Simulation summary

We ran PET-MAD-S 1.6 (machine-learned potential) on RaCd$_2$P$_2$ (#139) and found that its lowest optical phonon at the zone centre (negative if imaginary) is 37.16 cm⁻¹.
We ran vdW-DF3-opt1 on Cd$_{Pd}$ in L12 TiPd$_3$ (#221) (1 in 24) (remark: doubtful: it includes the strain energy of another functional's geometry) and found that its substitution energy is 1.57 eV.
We ran hybrid DFT (HSE06) on Sn$_{Al}$ in RhCuAl$_2$ (#225) (1 in 16) and found that its density of states within about 0.4 eV of the Fermi level is 0.303 states/eV per atom.
We ran DFT (LDA) on Ge$_{As}$ in CuAsSe (#62) (1 in 8) and found that its density of states within about 0.4 eV of the Fermi level is 0.201 states/eV per atom.
When the ordered Hf$_{0.5}$Zr$_{0.5}$N(11-20) surface (#187) (7.9 Å film) is calculated with optB88-vdW (remark: doubtful: it includes the strain energy of another functional's geometry), the surface energy is 2.79 J/m2.
We ran PBEsol+DMFT on Co$_{Ge}$ (q = 0) (next to 3 Co, 2 Ge and 6 Pd) in PdCoGe (#189) (27-atom cell) (remark: not the ground state) and found that its largest lasting moment of a d shell in the paramagnet is 1.563 μB and its largest instantaneous moment of a d shell is 1.852 μB.
We ran DFT (r2SCAN) on the (100) surface of Ag3Sn (Imm2) (6.3 Å film) and found that its work function is 3.90 eV.
When Y4InSeS2 (I-4m2) is calculated with DFT (r2SCAN), the volume is 24.2 Å³/atom.
When AuSnInSe$_3$ (#63) is calculated with PET-OMat-S (machine-learned potential), the lowest optical phonon at the zone centre (negative if imaginary) is 13.11 cm⁻¹.
We ran DFT (LDA) on MnPtGe (P-6m2) and found that its density of states within about 0.2 eV of the Fermi level is 0.493 states/eV per atom, its mean Fermi velocity is 4.366 10⁵ m/s, its spin polarisation near the Fermi level is -23.86 % and its largest spin moment on one atom is 3.219 μB.
We ran hybrid DFT (HSE06) on ZrPd6Zn (P4/mmm) and found that its density of states within about 0.4 eV of the Fermi level is 0.380 states/eV per atom.
When Bi$_{Te}$ in Ag$_2$HgGeS$_3$Te (#8) (1 in 4) is calculated with DFT-PBEsol (remark: doubtful: it includes the strain energy of another functional's geometry), the substitution energy is 0.79 eV.
We ran BEEF-vdW on a (010) thin film of La$_3$Bi$_7$ (about 13 Å thick, with As for the outermost Bi) and found that its density of states within about 0.2 eV of the Fermi level is 0.556 states/eV per atom.
When N$_{O}$ in La$_5$Si$_3$O (#69) (1 in 4) is calculated with hybrid DFT (HSE06) (remark: doubtful: the cells may differ in a second way, such as a distortion that only some of them made, so their differences needn't come from the stated change), the density of states within about 0.4 eV of the Fermi level is 0.594 states/eV per atom.
We ran hybrid DFT (HSE06) on a neutral Sr interstitial in Sr3Ru4Sn4 (I-42m) (33-atom cell) and found that its density of states within about 0.4 eV of the Fermi level is 0.501 states/eV per atom.
When In$_3$B$_3$P$_5$As (#156) is calculated with r2SCAN-L, the density of states within about 0.4 eV of the Fermi level is 0.098 states/eV per atom.
When Cl$_{C}$ (site 3 of 3) in Ti$_4$Cr$_2$C$_3$N$_3$ (#156) (1 in 12) is calculated with HISS, the largest spin moment on one atom is 2.643 μB.
We ran PET-OMat-S (machine-learned potential) on In6Ga4AsP5Sb4 (C2) and found that its volume is 28.1 Å³/atom.
When the ZrCo$_4$P$_2$(001) surface (#136) (8.7 Å film) is calculated with BEEF-vdW, the theoretical band gap is 0.00 eV.
We ran DFT (r2SCAN) on Rb$_{i}$ (q = 0) in cubic RbNiF$_3$ (#221) (30-atom cell) (remark: doubtful) and found that its net spin moment of the cell is 0.000 μB and its largest spin moment on one atom is 1.688 μB.
We ran rVV10 on a sheet of WSSe (Pnma) (3 layers) and found that its electron affinity is 4.01 eV.
When SrTi3O7 (P21/m) is calculated with DFT (r2SCAN), the formation energy is -3.42 eV/atom.
When Mg$_{Au}$ (q = 0) (site 1 of 4) in Mg$_2$MnAu$_9$ (#123) (24-atom cell) is calculated with DFT (r2SCAN), the spin polarisation near the Fermi level is -18.94 %, the net spin moment of the cell is 9.054 μB and the largest spin moment on one atom is 4.406 μB.
We ran DFT-PBEsol on P$_{N}$ (next to 2 Ga and 2 In) in ordered In$_{0.25}$Ga$_{0.75}$N (#25) (1 in 16) and found that its substitution energy is 1.69 eV.
We ran DFT-PBEsol on the Mg$_2$C$_3$(100) surface (#12) (14.0 Å film) and found that its electron affinity is 3.26 eV.
When Fe substituting for Si in Cu2HgSiS2Se2 (Fmm2) (1 in 4) is calculated with DFT-PBEsol (remark: doubtful: the moment doesn't fit the electron count, so bands are partly filled on this k-mesh), the net spin moment of the cell is 3.333 μB and the largest spin moment on one atom is 2.728 μB.
We ran TASK on a neutral W-on-Ta antisite in TaW6Al (P4/mmm) (32-atom cell) and found that its density of states within about 0.4 eV of the Fermi level is 0.614 states/eV per atom.
When a neutral Zr vacancy in Zr2VNi3 (R-3m) (24-atom cell) is calculated with MS1, the density of states within about 0.4 eV of the Fermi level is 0.956 states/eV per atom, the spin polarisation near the Fermi level is 5.79 %, the net spin moment of the cell is 7.243 μB and the largest spin moment on one atom is 1.332 μB.
When VFe8Pd3 (Pmmm) is calculated with PBEsol+DMFT, the largest lasting moment of a d shell in the paramagnet is 2.161 μB and the largest instantaneous moment of a d shell is 2.564 μB.
When Sn$_{Rh}$ (q = 0) (9-fold site) in HfRhSn (#190) (36-atom cell) is calculated with DFT (r2SCAN), the density of states within about 0.4 eV of the Fermi level is 0.440 states/eV per atom.
When a neutral In vacancy (site 3 of 3) in In3Ga4P6As (Cm) (28-atom cell) is calculated with r2SCAN+D3(BJ) (remark: doubtful: the moment doesn't fit the electron count, so bands are partly filled on this k-mesh), the net spin moment of the cell is 1.865 μB and the largest spin moment on one atom is 0.434 μB.
We ran MACE-MPA-0 (machine-learned potential) on Si$_{i}$ (q = 0) in ZrPt$_2$Si$_2$ (#129) (40-atom cell, from the pure elements) and found that its formation energy is 2.74 eV.